First-principles data

- monoclinic hafnium oxide [P2₁/c], Ba–vacancy complex (BaHf–VO): HSE (remark: the host may rearrange around Ba_Hf–v_O(+2); a lower state of Ba_Hf–v_O(+2) may be missing; shallow levels aren't counted) highest stable charge 2 e